DFT results

r²SCAN predicts that Ca₂Rh₄IrB₄ (space group #69) has an average Bader charge of Ca of 1.43 e, an average Bader charge of Rh of -0.44 e, an average Bader charge of Ir of -0.86 e and an average Bader charge of B of -0.06 e.
r²SCAN gives Ni₄InSb₁₂ (space group #204) an average Bader charge of Ni of -0.22 e, an average Bader charge of In of 0.42 e and an average Bader charge of Sb of 0.04 e.
r²SCAN+rVV10 predicts that Sr₃InP (space group #12) has an average Bader charge of Sr of 1.32 e, an average Bader charge of In of -1.84 e and an average Bader charge of P of -2.11 e.
r²SCAN+U gives Ba₂BiFeO₆ (space group #225) an average Bader charge of Ba of 1.59 e, an average Bader charge of Bi of 2.53 e, an average Bader charge of Fe of 1.95 e and an average Bader charge of O of -1.28 e.
r²SCAN+U predicts that Cs₂NaPuCl₆ (space group #87) has an average Bader charge of Cs of 0.89 e, an average Bader charge of Na of 0.89 e, an average Bader charge of Pu of 2.05 e and an average Bader charge of Cl of -0.79 e.
r²SCAN+rVV10 predicts that Cs₃Pb₂I₃Cl₄ (space group #71) has an average Bader charge of Cs of 0.87 e, an average Bader charge of Pb of 1.17 e, an average Bader charge of I of -0.65 e and an average Bader charge of Cl of -0.76 e.
r²SCAN gives Ni3Pt3Al2 (space group Pmmm) an average Bader charge of Ni of -0.05 e, an average Bader charge of Pt of -1.36 e and an average Bader charge of Al of 2.11 e.
r²SCAN gives La₃Pd₂Sn₄ (space group #12) an average Bader charge of La of 1.55 e, an average Bader charge of Pd of -1.03 e and an average Bader charge of Sn of -0.65 e.
r²SCAN predicts that ScFe₂GaC (space group #63) has an average Bader charge of Sc of 1.72 e, an average Bader charge of Fe of 0.14 e, an average Bader charge of Ga of -0.44 e and an average Bader charge of C of -1.56 e.
r²SCAN gives Ac2Au3Al4Sn (space group P-4m2) an average Bader charge of Ac of 1.68 e, an average Bader charge of Au of -2.56 e, an average Bader charge of Al of 1.35 e and an average Bader charge of Sn of -1.11 e.
r²SCAN predicts that Y₂AsSe (space group #166) has an average Bader charge of Y of 1.77 e, an average Bader charge of As of -1.99 e and an average Bader charge of Se of -1.55 e.
r²SCAN+rVV10 gives CsRb₂AgS₂ (space group #58) an average Bader charge of Cs of 0.78 e, an average Bader charge of Rb of 0.78 e, an average Bader charge of Ag of 0.08 e and an average Bader charge of S of -1.21 e.
r²SCAN predicts that V₄GaSiC₂ (space group #187) has an average Bader charge of V of 1.23 e, an average Bader charge of Ga of -0.63 e, an average Bader charge of Si of -0.79 e and an average Bader charge of C of -1.76 e.
r²SCAN gives CaYIrPd (space group #216) an average Bader charge of Ca of 1.30 e, an average Bader charge of Y of 1.68 e, an average Bader charge of Ir of -1.86 e and an average Bader charge of Pd of -1.12 e.
r²SCAN+rVV10 predicts that C3H14FInN2O6P2 (space group P-1) has an average Bader charge of F of -0.79 e.
r²SCAN predicts that Hf2Ta2AlC3 (space group P63/mmc) has an average Bader charge of Hf of 2.01 e, an average Bader charge of Ta of 1.12 e, an average Bader charge of Al of -0.14 e and an average Bader charge of C of -2.04 e.
r²SCAN gives YbHfP₂ (space group #166) an average Bader charge of Yb of 1.50 e, an average Bader charge of Hf of 1.92 e and an average Bader charge of P of -1.71 e.
r²SCAN predicts that Sr₃Zn₃Al₂ (space group #63) has an average Bader charge of Sr of 1.27 e, an average Bader charge of Zn of -1.13 e and an average Bader charge of Al of -0.21 e.
r²SCAN+rVV10 gives C₁₂H₂₁NO₃S (space group #4) an average Bader charge of C of 0.15 e, an average Bader charge of H of 0.08 e, an average Bader charge of O of -1.28 e, an average Bader charge of N of -1.40 e and an average Bader charge of S of 1.74 e.
r²SCAN+rVV10 predicts that IrOF₂ (space group #29) has an average Bader charge of Ir of 1.96 e, an average Bader charge of O of -0.87 e and an average Bader charge of F of -0.55 e.
r²SCAN+rVV10 predicts that K₂LiScP₂ (space group #72) has an average Bader charge of K of 0.75 e, an average Bader charge of Li of 0.87 e, an average Bader charge of Sc of 1.64 e and an average Bader charge of P of -2.00 e.
r²SCAN+rVV10 predicts that C₇H₅BrO₃ (space group #2) has an average Bader charge of C of 0.31 e, an average Bader charge of H of 0.32 e, an average Bader charge of O of -1.23 e and an average Bader charge of Br of -0.09 e.
r²SCAN+U gives K2TlPu3O12 (space group R-3m) an average Bader charge of K of 0.92 e, an average Bader charge of Tl of 0.83 e, an average Bader charge of Pu of 2.80 e and an average Bader charge of O of -0.92 e.
r²SCAN gives InSnP₁₄ (space group #62) an average Bader charge of In of 0.89 e, an average Bader charge of Sn of 0.81 e and an average Bader charge of P of -0.12 e.
r²SCAN predicts that BaY4In5 (space group P4/mmm) has an average Bader charge of Ba of 1.07 e, an average Bader charge of Y of 1.42 e and an average Bader charge of In of -1.35 e.
r²SCAN predicts that Bi₃O₃(PO₄) (space group #12) has an average Bader charge of Bi of 2.02 e, an average Bader charge of P of 3.85 e and an average Bader charge of O of -1.41 e.
r²SCAN gives MgPdPt2B (space group P4/mmm) an average Bader charge of Mg of 1.65 e, an average Bader charge of Pd of -0.36 e, an average Bader charge of Pt of -0.77 e and an average Bader charge of B of 0.24 e.
r²SCAN predicts that ordered NaIn₀.₅Al₀.₅F₃ (space group #146) has an average Bader charge of Na of 0.90 e, an average Bader charge of In of 0.93 e, an average Bader charge of Al of 2.63 e and an average Bader charge of F of -0.89 e.
r²SCAN predicts that Ca3MgAl (space group Cmcm) has an average Bader charge of Ca of 1.17 e, an average Bader charge of Mg of -1.08 e and an average Bader charge of Al of -2.43 e.
r²SCAN+U gives Li2Mg2MnFe(PO4)4 (space group P1) an average Bader charge of Li of 0.91 e, an average Bader charge of Mg of 1.78 e, an average Bader charge of Mn of 1.93 e, an average Bader charge of Fe of 2.02 e, an average Bader charge of P of 3.87 e and an average Bader charge of O of -1.55 e.
r²SCAN gives Ti₂NbPt₃ (space group #74) an average Bader charge of Ti of 1.42 e, an average Bader charge of Nb of 1.05 e and an average Bader charge of Pt of -1.29 e.
r²SCAN predicts that YZr (space group #59) has an average Bader charge of Y of 0.54 e and an average Bader charge of Zr of -0.54 e.